Crystal	Space group	Case	Theory	Result
Mg4Pt2PdAu	R-3m	Ag_Pt center, substitution level 1/8	r²SCAN-L	density of states within about 0.4 eV of the Fermi level 0.329 states/eV per atom
Cu2SnS3	-	(010) film, about 11 Å thick (on the ordered crystal's own axes)	rev-vdW-DF2	ionization energy 4.91 eV
chromium diphosphide (100)	C2/m	slab thickness = 17.6 Å	r²SCAN	density of states within about 0.2 eV of the Fermi level 0.322 states/eV per atom
Ge6SnTe8	R-3	nanosheet, 1L	r²SCAN+rVV10	formation energy 0.09 eV per atom
Ti10TaNb	C2/m	-	r²SCAN	formation energy 0.08 eV per atom
AlNbO4	C2/c	(110) surface, 8.6 Å film	HSE	calculated band gap 3.87 eV
Ca2Ag6Zn (10-10)	P-3m1	slab thickness = 10.1 Å	GGA-PBEsol	surface energy 0.88 J/m²
Ti4Mo3	-	slab model of the (10-11) surface, approx. thickness: 11 Å, orientation: {433} (parent cubic basis), substitution: Ta for outermost Ti	DFT-LDA	density of states within about 0.2 eV of the Fermi level 1.509 states/eV per atom
CoNi2Ga6 (10-10)	P-3m1	slab thickness = 6.9 Å	MACE-MPA-0 (machine-learned potential)	surface energy 1.20 J/m²
Nb6InS8	P3	-	GGA-PBEsol	density of states within about 0.4 eV of the Fermi level 0.353 states/eV per atom; shear modulus (Hill average) 65.52 GPa; Young's modulus (Hill average) 163.9 GPa; elastic constant C11 176.0 GPa; elastic constant C12 56.60 GPa; elastic constant C13 76.25 GPa
Pd2Ni2GeSi	P4mm	Co substituting for Ni, 1 in 8	HSE	substitution energy 0.78 eV
Ba6Hf3ZrO14	Amm2	-	MACE-MPA-0 (machine-learned potential)	formation energy -3.36 eV per atom